N$_2$* dissociation to 2 N* on Ir(111) pre-covered with 13.6 F atoms/nm², 1.03 nm² cell; RPBE//rev-vdW-DF2 (remark: not checked against measurements); ΔE$_r$ (each adsorbed species calculated separately): 3.09 eV
methylated amorphous SiO2 (a model of SiOCH), with 2.8 Si-CH3 and 1.4 OH per nm², reaction O-[C4H12NSi]* + Ru(EtCp)2 → O-Ru(EtCp)* + [C4H12NSi]EtCp (Ru(EtCp)2 = bis(ethylcyclopentadienyl)ruthenium) at a full inhibitor layer of bis(dimethylamino)dimethylsilane (bound by SiMe2(NMe2)2 + H* → SiC4H12N* + C2H7N; 0.7 per nm²), 1.45 nm² cell; rev-vdW-DF2//r2SCAN+rVV10 (remark: not checked against measurements; one patch of a glass that a learned potential made; the slab may have a lower form); reaction energy before product desorption, relative to the separated reactants: 2.83 eV; E(separated products) − E(separated reactants): 3.44 eV
reaction Al(C2H5)(Cp)* → Al(Cp)* + C2H5* on Al/Sc-terminated Al3Sc(111); rev-vdW-DF2 (remark: this method puts whole depositions too far uphill); ΔE$_r$ (each adsorbed species calculated separately): -0.08 eV
O-terminated TiN(111) with 1 ML O on the sites of the next N layer and H on 1/3 of the O atoms, reaction O-H* + Ru(EtCp)(NC4H4) → O-Ru(EtCp)* + pyrrole (Ru(EtCp)(NC4H4) = (ethylcyclopentadienyl)(pyrrolyl)ruthenium), 0.93 nm² cell; r2SCAN+rVV10 (remark: not checked against measurements); E(separated products) − E(separated reactants): -0.16 eV
non-crystalline Si$_3$N$_4$ with surface concentrations [NH$_2$] = 4.3 nm⁻² and [NH] = 4.3 nm⁻², etch step (*N)2Si(OH)2 + H2O(g) → (*N)Si(OH)3 + *NH (H2O breaking the Si-N back bond; once the site has reacted with 1 H2O), at the Si that starts bonded to O at 1.63, O at 1.66, N at 1.75 and N at 1.79 Å, whose 1.75 Å bond breaks, 1.16 nm² cell; HSE06-D3(BJ)//r2SCAN+rVV10 (remark: not checked against measurements; its edge-sharing tetrahedra may be unusually reactive; one patch of a glass that a learned potential made; one site of one small amorphous model; the surface is metastable, as it has a lower form); product energy relative to the separated reactants: 0.11 eV
Langmuir–Hinshelwood step N$_2$H$_4$* + Br* → NH$_2$NH* + HBr* on the (110) surface of Mo precovered with 5.3 Br per nm², 1.12 nm² cell; r2SCAN+rVV10//rev-vdW-DF2 (remark: not checked against measurements; the layer rearranges into a higher form than its reference, and a lower one may exist); ΔE$_r$ (each adsorbed species calculated separately): 1.17 eV
low-k organosilicate glass (SiCOH) with a 2:3 CH3:Si ratio (Si$_{27}$C$_{18}$O$_{45}$H$_{54}$ supercell), reaction Si-CH3 + CH3OH → Si-OCH3 + CH4 of one molecule with one Si-CH3 bond, mean over 3 typical bonds; rev-vdW-DF2 on r2SCAN+rVV10 geometries (remark: the same calculation in r2SCAN+rVV10 missed its lab check on reaction energies; the glass is a bond-switching model); final-state energy relative to the free reactant molecule and pristine glass (by-product in the gas phase, negative if exoergic): -1.19 eV
GeSe$_2$ with an amorphous structure, reaction Se-Se + HF → Se-F + H-Se of one molecule with one Se-Se bond, lowest found in a search over such bonds; rev-vdW-DF2 on r2SCAN+rVV10 geometries (remark: the same calculation in r2SCAN+rVV10 missed its lab check on reaction energies; a learned potential made the glass); energy of reaction from the separated gas molecule and glass, negative when energetically favored: 0.71 eV
breakdown of Ru(PF$_2$)$_2$(PF$_3$) already adsorbed on ruthenium (0001) into Ru(PF$_2$)$_2$* and PF$_3$*; optB88-vdW//rev-vdW-DF2 (remark: this method puts whole depositions too far uphill; a ligand is bound by another atom than usual); ΔE$_r$ (each adsorbed species calculated separately): 0.09 eV
Si(111) with one F on each top Si atom, etch step (*Si)SiF3 + F(g) → *Si• + SiF4(g) (F• breaking the last Si-Si back bond; once the site has reacted with 2 F2), 1.15 nm² cell; rev-vdW-DF2//r2SCAN+rVV10 (remark: not checked against measurements; an adsorbed atom starts beneath the surface); energy of reaction between the separated reactants and the separated products: -4.94 eV
*AlH(CH$_3$)$_2$I → *AlH(CH$_3$)I + *CH$_3$ on the Al-terminated (110) facet of Al$_3$Ta; rev-vdW-DF2 (remark: this method puts whole depositions too far uphill); ΔE$_r$ (each adsorbed species calculated separately): -0.39 eV
AlN(0001) surface terminated by NH$_2$ on three quarters of the top Al and by NH$_3$ on the remaining quarter, reaction N-H* + MoO2Br2 → N-MoO2Br* + HBr, 1.00 nm² cell; rev-vdW-DF2//r2SCAN+rVV10 (remark: not checked against measurements; the adsorbed by-product has given its proton to another atom; the polar slab has an unscreened field); reaction energy before product desorption, relative to the separated reactants: -0.25 eV; product desorption energy: 0.60 eV